Computed values

Within optB88-vdW//rev-vdW-DF2, the reaction CHCHCHC* → CCHCHC* + H* on Si-terminated C49-TiSi2(021) (axes a < c < b) (remark: the same calculation in rev-vdW-DF2 missed its lab check) is found to have an activation energy from the adsorbed reactant of 0.76 eV.
Within rev-vdW-DF2, the surface reaction SiClOH(ad) → OH(ad) + SiCl(ad) on Si-terminated MoSi2(10-11) (hexagonal phase) (remark: this method missed its lab check) is found to have an activation energy from the adsorbed reactant of 0.24 eV.
Within optB88-vdW//rev-vdW-DF2, CH2CH(CH2)O(a) → CH2CH(CH)O(a) + H(a) on the Ir(111) facet (remark: the same calculation in rev-vdW-DF2 missed its lab check) is found to have an activation energy from the adsorbed reactant of 0.91 eV.
Within r2SCAN+rVV10//rev-vdW-DF2, H loss from cyclo[CCHCHCHCHCH]* to the surface, giving cyclo[CCCHCHCHCH]* + H*, on Rh(211) (remark: the same calculation in rev-vdW-DF2 missed its lab check; the slab's lower magnetic state isn't used) is found to have an activation energy from the adsorbed reactant of 0.81 eV.
the reaction Ni(cyclo[CCHCHCHCH])(Cp)* → Ni(Cp)* + cyclo[CCHCHCHCH]* on Ni-terminated δ-Ni2Si(100) (axes b < a < c) was studied in optB88-vdW//rev-vdW-DF2 (remark: the same calculation in rev-vdW-DF2 missed its lab check), where its activation energy from the adsorbed reactant equals 0.59 eV.
the reaction RuO(dmbd)* → Ru(dmbd)* + O* on Ru(10-15) (dmbd: 2,3-dimethylbutadiene) was studied in rev-vdW-DF2 (remark: this method missed its lab check; the barrier may be too low, as DFT didn't follow the whole path), where its activation energy from the adsorbed reactant equals 0.43 eV.
dissociation of adsorbed BHOC(CH3)(CHC(CH3)(O)) into acac* and BH* on Co(0001) (acac: acetylacetonate) was studied in RPBE//rev-vdW-DF2, where its activation energy from the adsorbed reactant equals 1.18 eV.
Within rev-vdW-DF2, the reaction CHNH* → CH* + NH* on Hf/N-terminated HfN(100) (remark: this method missed its lab check; the program warned about an electronic state; a much lower path may exist) is found to have an activation energy from the adsorbed reactant of 2.06 eV.
the surface reaction CNH_ads → NH_ads + C_ads at the Ni/Si-terminated (111) surface of NiSi was studied in optB88-vdW//rev-vdW-DF2 (remark: the same calculation in rev-vdW-DF2 missed its lab check), where its activation energy from the adsorbed reactant equals 1.40 eV.
the reaction CN* → C* + N* on Si-terminated PtSi(011) (axes b < a < c) was studied in r2SCAN+rVV10//rev-vdW-DF2 (remark: the same calculation in rev-vdW-DF2 missed its lab check; the surface itself rearranges; a much lower path may exist), where its activation energy from the adsorbed reactant equals 3.88 eV.
Within rev-vdW-DF2, Mo(CH3C(CH2)(CH3)N)* → Mo* + CH3C(CH2)(CH3)N* on Mo(321) (remark: this method missed its lab check; an earlier saddle may be higher) is found to have an activation energy from the adsorbed reactant of 0.76 eV.
Within RPBE//rev-vdW-DF2, the reaction Al(CH3CH(CH2)CH3)(N(CH3)2)* → Al(CH3CH(CH2)CH3)* + N(CH3)2* on Al-terminated γ-TiAl(110) is found to have an activation energy from the adsorbed reactant of 0.62 eV.
Within RPBE//rev-vdW-DF2, the reaction Si(CH3)3(N(C(CH3)(NCH3))(CH3))* → Me-amd* + Si(CH3)3* on Cu(111) (Me-amd: N,N'-dimethylacetamidinate) (remark: the reactant is unbound in this method, so this means little) is found to have an activation energy from the adsorbed reactant of 1.89 eV.
the reaction Al(N(CH3)2)2(iPr-amd)* → Al(N(CH3)2)(iPr-amd)* + N(CH3)2* on Al/Ni-terminated NiAl(110) (iPr-amd: N,N'-diisopropylacetamidinate) was studied in RPBE//rev-vdW-DF2 (remark: the reactant is unbound in this method, so this means little), where its activation energy from the adsorbed reactant equals 0.41 eV.
Within optB88-vdW//rev-vdW-DF2, AlBr2I* → AlBr2* + I* on Al/Sc-terminated Al3Sc(111) (remark: the same calculation in rev-vdW-DF2 missed its lab check; the saddle has no imaginary mode on a rigid slab) is found to have an activation energy from the adsorbed reactant of 0.11 eV and an E_TS − E(gas-phase reactant) of -2.18 eV.
CH3CH(CH3)NCH(a) → CH3CH(CH3)NC(a) + H(a) on the Ni(111) facet was studied in optB88-vdW//rev-vdW-DF2 (remark: the same calculation in rev-vdW-DF2 missed its lab check), where its activation energy from the adsorbed reactant equals 0.79 eV.
Within RPBE//rev-vdW-DF2, the splitting of adsorbed SiHCl into adsorbed SiH and one chlorine adatom on the silicon-terminated (210) face of TiSi (axis lengths b < c < a) is found to have an activation energy from the adsorbed reactant of 0.18 eV.
the reaction Co(CH3C(O)CHC(CH2)O)* → Co* + CH3C(O)CHC(CH2)O* on Co/Si-terminated CoSi(100) was studied in optB88-vdW//rev-vdW-DF2 (remark: the same calculation in rev-vdW-DF2 missed its lab check; DFT didn't follow the whole path), where its activation energy from the adsorbed reactant equals 1.21 eV.
Within optB88-vdW//rev-vdW-DF2, the reaction Ta(NH3)I2* → TaI2* + NH3* on N-terminated ε-TaN(10-11) (remark: the same calculation in rev-vdW-DF2 missed its lab check) is found to have an activation energy from the adsorbed reactant of 1.17 eV.
the reaction cyclo[C(CH2CH3)(SiH)CHCHCHCH]* → cyclo[C(CH2CH3)(Si)CHCHCHCH]* + H* on Ru/Si-terminated CsCl-type RuSi(110) was studied in r2SCAN+rVV10//rev-vdW-DF2 (remark: the same calculation in rev-vdW-DF2 missed its lab check), where its activation energy from the adsorbed reactant equals 0.71 eV.
Within r2SCAN+rVV10//rev-vdW-DF2, the reaction TiCp(NH)Cl3* → TiCp(NH)Cl2* + Cl* on N/Ti-terminated TiN(100) (remark: the same calculation in rev-vdW-DF2 missed its lab check) is found to have an activation energy from the adsorbed reactant of 0.55 eV.
TaBr4* → TaBr3* + Br* on the Al-terminated Al3Ta(110) surface was studied in r2SCAN+rVV10//rev-vdW-DF2 (remark: the same calculation in rev-vdW-DF2 missed its lab check), where its activation energy from the adsorbed reactant equals 0.38 eV.
the reaction SiCl* → Cl* + Si* on Si-terminated ZrSi2(021) (axes c < a < b) was studied in optB88-vdW//rev-vdW-DF2 (remark: the same calculation in rev-vdW-DF2 missed its lab check), where its activation energy from the adsorbed reactant equals 0.59 eV.
the dissociation of adsorbed Co(CO)3(NO) into adsorbed Co(CO)2(NO) and CO on the Si-terminated CoSi2(111) surface was studied in rev-vdW-DF2 (remark: this method missed its lab check; the saddle is mainly another motion than the bond's breaking; a reactant or product has no intact minimum), where its activation energy from the adsorbed reactant equals 0.59 eV and its E_TS − E(gas-phase reactant) equals 0.20 eV.